Simulation summary

According to GGA-PBEsol, MgZn5S5Se (space group P3m1, #156) has a formation energy of -0.89 eV/atom.
According to r²SCAN, BeAg2PbO4 (space group I-4) has a formation energy of -1.03 eV/atom.
According to HSE, ScAuAg2 (space group I4/mmm, #139) has a formation energy of -0.38 eV/atom.
At the r²SCAN level, Ru4Ni3PdP4 (space group P-43m, #215) shows a formation energy of -0.56 eV/atom.
At the PET-OMat-S (machine-learned potential) level, YNiSb (space group P63/mmc) shows a formation energy of -0.82 eV/atom.
At the r2SCAN+SOC level, V2Ir3Ga (space group P4/mmm, #123) shows a formation energy of -0.53 eV/atom.
At the OFR2 level, ScPdGa (space group Cmcm) (remark: doubtful: it includes the strain energy of another functional's geometry) shows a formation energy of -0.80 eV/atom.
At the optB88-vdW level, Co3Ge2 (space group R-3m) (remark: doubtful: it includes the strain energy of another functional's geometry) shows a formation energy of -0.13 eV/atom.